Computed values

At the DD-r2SCANH level, LuAlH6 in R-3m shows a calculated smallest direct gap of 4.078 eV.
At the SCAN0 level, AgAlGeS4 in I-4, tetragonal shows a calculated smallest direct gap of 4.319 eV and a median energy of optical transitions of 7.869 eV.
According to GW (G0W0 from r2SCAN), CdSiP2 in I-42d, tetragonal (-1.6% uniaxial strain along [110]) has a calculated smallest direct gap of 2.094 eV. Experiment gives unstrained CdSiP2 (chalcopyrite, I-42d) a smallest direct gap of 2.75 eV (300 K, A, B, C transitions unresolved, electroreflectance).
At the PBEsol0 level, S in C2/c (at 4 GPa) shows a calculated smallest direct gap of 3.738 eV.
According to hybrid DFT (HSE06), BaLi4Se3 in Cmcm, orthorhombic has a calculated smallest direct gap of 3.460 eV.
At the hybrid DFT (HSE06) level, LaYbH2O4 in Pm, monoclinic (-2.4% biaxial strain in the (100) plane, other dimensions held) (remark: 4f levels left out) shows a calculated smallest direct gap of 5.633 eV, a median energy of optical transitions of 12.12 eV, an E_strain of 11.90 meV per atom and an avg. in-plane stress (+ = tension) of -6.643 GPa.
At the hybrid DFT (HSE06) level, GeSi3 in Pmmn, orthorhombic shows a calculated smallest direct gap of 1.316 eV.
At the evGW0@r2SCAN level, Mg5BeSSe5 in R3, rhombohedral shows a calculated smallest direct gap of 4.785 eV.
At the evGW0@PBEsol level, MgCd4S2Se3 in R3m, rhombohedral shows a calculated smallest direct gap of 1.714 eV.
According to DFT (r2SCAN), SbB4N5 in I-4, tetragonal (on the lattice of AlB4N5) has a calculated smallest direct gap of 0.330 eV.
According to GW (G0W0 from r2SCAN), C10H16N2O8Pd in P1, triclinic has a calculated smallest direct gap of 5.524 eV.
According to hybrid DFT (HSE06), BaSiP2O8 in C2/m, monoclinic (-0.8% biaxial strain in the (001) plane) has a calculated smallest direct gap of 7.503 eV, an E_strain of 1.708 meV per atom and an avg. in-plane stress (+ = tension) of -2.248 GPa.